With DFT-r2SCAN, we obtain for a Zn atom (bonded to 5 O; 3.82 Å from the defect) at an O vacancy holding one H (charge +1; as H on metal; the missing O was bonded to 3 In and 1 Ga; nearest metals In at 1.9 Å, In at 2.1 Å, Ga at 2.4 Å, In at 2.4 Å and Ga at 3.3 Å) in InGaZnO4 in the amorphous phase (remark: such values missed their lab check; a learned potential made the glass; includes a lasting rearrangement of the glass) a C_Q (e²qQ/h) of ⁶⁷Zn of -13.3 MHz and an electric-field-gradient (EFG) asymmetry η of 0.70.